First-principles data

Calculations on a film of CaCd₂P₂(0001) on tin diselenide (0001) with r2SCAN+rVV10 with HSE06 band edges yield a VBM of CaCd₂P₂ relative to SnSe₂ of 0.87 eV and a CBM of CaCd₂P₂ relative to SnSe₂ of 1.22 eV. Calculations on a film of yttrium indium oxide (101̄0) on ScPtSb(100) with r2SCAN+rVV10 with HSE06 band edges yield a VBM of YInO₃ relative to ScPtSb of -3.35 eV and a CBM of YInO₃ relative to ScPtSb of -0.55 eV.